compound & theory & magnetization M [μB per atom] \\
\hline
NaCl-type ScS & r2SCAN+rVV10 & 0.00 \\